Within r²SCAN+rVV10, tetragonal P42/nmc Hf$_{0.5}$Zr$_{0.5}$O$_2$ co-doped with Gd on 12.5% of cation sites and F on 6.25% of anion sites (stress-free, Hf$_{14}$Zr$_{14}$Gd$_4$O$_{60}$F$_4$ SQS supercell, one configuration) is found to have an average AIM (Bader) charge of Gd of 2.22 e, an average AIM (Bader) charge of Hf of 2.73 e, an average AIM (Bader) charge of Zr of 2.70 e, an average AIM (Bader) charge of O of -1.36 e and an average AIM (Bader) charge of F of -0.81 e.